First-principles data

SiO₂(101) (α-cristobalite, single SiOH: 4.9 nm⁻²), C atom (in C9H17HfN2O3; bonded to H and 2 C; C-C 1.34 to 1.49 Å) of the adsorbed product of the step O-Hf(C5H5)(NMe2)2* + O3 → O-Hf(NMe2)2(C5H5O3)* (earlier: HfCp(NMe2)3 binds at O-H and loses NMe2 as HNMe2), surface coverage 0.61 nm⁻²
functional: r2SCAN ΔSCF on r2SCAN+rVV10 geometries
remark: not checked against measurements; the product may have lower forms
C 1s XPS chemical shift vs. C bonded to H, 2 C and Hf in the free HfCp(NMe2)3 molecule: -0.61 eV
initial-state part of the C 1s shift (relative to C bonded to H, 2 C and Hf in gaseous HfCp(NMe2)3): -0.05 eV
final-state (screening) part of the C 1s shift (relative to C bonded to H, 2 C and Hf in gaseous HfCp(NMe2)3): -0.56 eV

zinc-blende SiC, interstitial N atom, 3C polytype, charge +2, spin 1/2, about C2v symmetry, nucleus: Si with 4 C at 1.86 to 1.89 Å, 4.38 Å from the atom with the most spin, mean of 4 alike
functional: DD-PBE0 on HSE06 geometries
net unpaired spin inside the atomic Voronoi polyhedron: 0.005 electrons

breaking of the Si-O bond in a cluster model of SiO₂, SiF₃-OSiH₃, by HF with H₃O⁺ participation in the aqueous phase, with 3 extra water molecules treated explicitly, 1 mol L⁻¹ preassembled etchant, via an associative pathway
functional: ωB97M-V/SMD//B3LYP-D4
remark: this method missed its lab check
ΔE_elec of the reactant complex vs. separated reactants: -31.5 kJ mol⁻¹
E_elec rel. to isolated reactants (TS1, Si-F formation/H transfer): -27.3 kJ mol⁻¹
E_el(INT1, adduct) − E_el(separated reactants): -52.5 kJ mol⁻¹
electronic energy change from the isolated reactants to transition state 2 (hydrogen transfer): -30.9 kJ mol⁻¹
relative electronic energy of the second intermediate (adduct, separated reactants set to zero): -36.1 kJ mol⁻¹
relative electronic energy of TS3 (Si-O scission, separated reactants set to zero): -22.7 kJ mol⁻¹

dissociation of CrO₃ into CrO₂ and O in the gas phase
functional: PBE0-D3(BJ)//ωB97X-D3(BJ)
remark: not checked against measurements; the double hybrid and the other functionals disagree
D_0: 3.96 eV

fifth intermediate in the aqueous cleavage of the Si-N bond of Si(NH2)F2-N(SiH3)2 (a cluster model of silicon nitride) by H3PO4, 3 further explicit waters, etchant at 1 mol/L, associative path; at this point: adduct
functional: ωB97M-V/SMD//B3LYP-D4
Si(central)–N(leaving) Wiberg index: 0.45
q_IAO(central Si): 1.86 e
leaving-nitrogen IAO charge: -1.08 e

amorphous InGaZnO4, O atom (bonded to 2 In, 1 Ga and 1 Zn; 3.99 Å from the defect) at interstitial H (charge -1; as a hydroxyl; nearest metals Zn at 2.2 Å, Zn at 2.4 Å, In at 2.8 Å, Ga at 2.9 Å and Zn at 3.1 Å)
functional: r²SCAN
remark: such values missed their lab check; a learned potential made the glass; metals trap two of the electrons, and in HSE06 such forms are almost never as stable as charge +1; includes a lasting rearrangement of the glass
nuclear quadrupole coupling constant C_Q of ¹⁷O: -2.93 MHz
quadrupolar asymmetry parameter η_Q: 0.85

AlN(0001) with 0.75 ML NH₂ and 0.25 ML NH₃ together capping every top Al atom, O atom (in C2H3O2, which has no bond to the surface; bonded to C; accepting 2 H bonds from N; one of 2 alike) of reacted acetic acid (split into C2H3O2 (with no bond to the surface) and H (on N)), surface coverage 1.00 nm⁻²
functional: r2SCAN ΔSCF on r2SCAN+rVV10 geometries
remark: not checked against measurements; the slab has an unscreened polarization field; other products may be lower
ΔE_B(O 1s) relative to C-bonded O in AcOH gas: -3.64 eV
ΔBE_initial(O 1s) vs. O bonded to C in AcOH(g): -2.04 eV
final-state component ΔE_final of the O 1s shift from O bonded to C in AcOH gas: -1.60 eV

two-atom system of uncharged He and Na in free space, energies in the center-of-mass system, collision at zero impact parameter, lowest state found
functional: scalar-relativistic CCSD(T)
remark: not checked against measurements
closest-approach distance at 1 eV: 1.580 Å
closest-approach distance at 3 eV: 1.289 Å
closest-approach distance at 10 eV: 1.008 Å
closest-approach distance at 30 eV: 0.756 Å
closest-approach distance at 100 eV: 0.4537 Å
closest-approach distance at 300 eV: 0.2723 Å

3C-SiC (F-43m) with Ge on 3.12% of the C sites (1.5×10²¹ cm⁻³), periodic array of neutral dopants, at the undoped r2SCAN lattice, no spin-orbit coupling
functional: LAK on r2SCAN geometries
remark: not checked against measurements; the valence band edge is ill-defined
doping-induced shift of the lowest sublevel of the split valence band edge: -0.410 eV
weight of the lowest split VBM level in the spectral function: 49 %
valence band edge shift due to doping (second split component from the bottom): 0.532 eV
SW of the 2nd-lowest VBM sublevel: 48 %

clean (111) surface of copper, reaction [C5H7O2]* + Hf(NEtMe)4 → NEtMe* + [C5H7O2]Hf(NEtMe)3* (Hf(NEtMe)4 = tetrakis(ethylmethylamido)hafnium) at a full inhibitor layer of acetylacetone (enol) (bound by Hacac → C5H7O2* + ½ H2; 2.7 per nm²), lateral cell area 1.48 nm², under 10 Pa of gas
functional: transition-state theory on optB88-vdW//r2SCAN+rVV10
remark: not checked against measurements; from a constrained structure, not a true saddle; with estimated vibrations
lg(k/s⁻¹) for the reaction starting from the adsorbed state, 250 °C: 3.5

Mo(110)-(2×1) with 0.5 ML of O in threefold hollow sites, N atom (bonded to 2 H and C, and to Mo of the surface) of intact adsorbed aniline, surface coverage 0.89 nm⁻²
functional: r2SCAN on r2SCAN+rVV10 geometries
Q_Bader of N (ground state): -1.27 e
Bader charge of N with the core hole (hole charge included): -1.29 e
core-hole-induced increase in the adsorbate's Bader electron count (overestimates CT): 0.36

a-Si₃N₄ with 4.3 NH₂/nm² and 4.3 NH/nm², reaction N-H* + MoCl5 → N-MoCl4* + HCl at a full inhibitor layer of benzoic acid (bound by PhCOOH + NH2* → C7H5O2* + NH3; 4.3 per nm²), supercell area of 1.16 nm²
functional: optB88-vdW//r2SCAN+rVV10
remark: not checked against measurements; its edge-sharing tetrahedra may be unusually reactive; one patch of a glass that a learned potential made; the slab has a lower form
E(separated products) − E(separated reactants): 1.79 eV

transformation of surface-bound Mo(NH₂)Cl into surface-bound Mo(HCl)(NH) on the Mo/N-terminated (001) facet of β-phase Mo₂N
functional: harmonic transition-state theory on RPBE//rev-vdW-DF2
log10 k_r (s⁻¹) for the reverse reaction at 300 °C: 11.8

cyclo[C(CHCH)CCHCHCH]_ad + O_ad → cyclo[C(CCH)CCHCHCH]_ad + OH_ad on the (211) surface of Rh
functional: harmonic transition-state theory on RPBE//rev-vdW-DF2
lg(k_f/s⁻¹) at 200 °C, site-normalised, unit coverages: -0.7
lg(k_f/s⁻¹) at 300 °C, site-normalised, unit coverages: 1.8
lg(k_f/s⁻¹) at 400 °C, site-normalised, unit coverages: 3.6
log10 of the backward rate constant in site⁻¹ s⁻¹ at 300 °C and unit coverages: -1.1

amorphous Ga2O3, H atom (neighbours Ga at 1.57 Å (which has 4 O); nearest O at 2.47 and 2.57 Å) at interstitial H (charge -1; as H on metal; nearest metals Ga at 1.6 Å, Ga at 2.8 Å, Ga at 2.9 Å, Ga at 3.0 Å and Ga at 3.2 Å)
functional: HSE06 on r2SCAN geometries
remark: such values missed their lab check, which had only other elements; a learned potential made the glass; usually not the lowest form at this charge
quadrupolar coupling C_Q(²H): 0.070 MHz
quadrupolar asymmetry parameter η_Q: 0.09

gas-phase reaction HfF₄ + HCOOH → Hf(HCOO)F₃ + HF
functional: ωB97M-V//ωB97X-D3(BJ)
quantum tunnelling correction factor at 100 °C from the Eckart model for the highest transition state: 1
quantum tunnelling correction factor at 200 °C from the Eckart model for the highest transition state: 1
quantum tunnelling correction factor at 300 °C from the Eckart model for the highest transition state: 1
quantum tunnelling correction factor at 400 °C from the Eckart model for the highest transition state: 1